Li16Zn8Ge8O31(O2) (#1) was studied in r2SCAN, where its ΔEf equals -1.98 eV/atom.
Lu2Pd (#139) was studied in r2SCAN+rVV10, where its ΔEf equals -0.58 eV/atom.